Simulation summary

When substitutional indium on the palladium site (In_Pd) in ScPd (Pm-3m, cubic) (1 out of 16) is calculated with r2SCAN+SOC, the substitution energy is 1.01 eV.
We ran DFT-PBEsol on Si substituting for Pt in L12 PtNi3 (Pm-3m) (1 in 8) and found that its substitution energy is -1.42 eV.
We ran DFT-PBEsol on substitutional copper on the magnesium site (Cu_Mg) in karrooite (MgTi2O5) (1 out of 6) and found that its substitution energy is 5.31 eV.
We ran r2SCAN+rVV10 on substitutional copper on the zinc site (Cu_Zn) (site 1 of 2) in Mg3CdZn2O6 (Pmm2, orthorhombic) (1 out of 8) (remark: doubtful: it includes the strain energy of another functional's geometry) and found that its substitution energy is 2.56 eV.
When substitutional arsenic on the tungsten site (As_W) in W2B (I4/mcm, tetragonal) (1 out of 16) is calculated with DFT (r2SCAN), the substitution energy is 2.96 eV.
When Li substituting for Cu in Ir7Cu (Fm-3m) (1 in 4) is calculated with PET-MAD-S 1.6 (machine-learned potential), the substitution energy is -1.12 eV.
When N substituting for O (next to 2 Cu) in YCuO3 (Pbcm) (1 in 24) is calculated with DFT (r2SCAN), the substitution energy is 4.16 eV.
When substitutional lithium on the zinc site (Li_Zn) (site 1 of 4) in Cd3HgZn4S8 (Pm, monoclinic) (1 out of 8) is calculated with vdW-DF-cx (remark: doubtful: it includes the strain energy of another functional's geometry), the substitution energy is 0.18 eV.
When substitutional calcium on the barium site (Ca_Ba) in rhombohedral BaCN2 (1 out of 12) is calculated with BEEF-vdW (remark: doubtful: it includes the strain energy of another functional's geometry), the substitution energy is 0.05 eV.
When substitutional gold on the molybdenum site (Au_Mo) (site 2 of 2) in α-NiMoO4 (1 out of 4) is calculated with hybrid DFT (HSE06), the substitution energy is 13.26 eV.
When substitutional mercury on the cadmium site (Hg_Cd) (site 1 of 6) in Cd8S5SeTe2 (Pmm2, orthorhombic) (1 out of 16) is calculated with vdW-DF2 (remark: doubtful: it includes the strain energy of another functional's geometry), the substitution energy is 1.27 eV.
When Au substituting for Ag (10-fold site) in Ag3Te2 (P2) (1 in 18) is calculated with DFT (r2SCAN), the substitution energy is 0.17 eV.
We ran r2SCAN+rVV10 on substitutional sulfur on the nitrogen site (S_N) in Zr4N (Pm-3m, cubic) (1 out of 8) (remark: doubtful) and found that its substitution energy is 0.51 eV.
We ran DFT (LDA) on substitutional phosphorus on the sulfur site (P_S) (next to 2 In and 1 Sc) in ScInS3 (Cc, monoclinic) (1 out of 18) (remark: doubtful: it includes the strain energy of another functional's geometry) and found that its substitution energy is 2.61 eV.
We ran DFT (LDA) on substitutional arsenic on the selenium site (As_Se) (next to 3 Cd and 1 Mg) in MgCd5S2Se4 (R3, rhombohedral) (1 out of 8) (remark: doubtful: it includes the strain energy of another functional's geometry) and found that its substitution energy is 2.38 eV.
We ran DFT (r2SCAN) on substitutional copper on the silver site (Cu_Ag) in Pd2Au5Ag (Pbam, orthorhombic) (1 out of 4) and found that its substitution energy is 0.14 eV.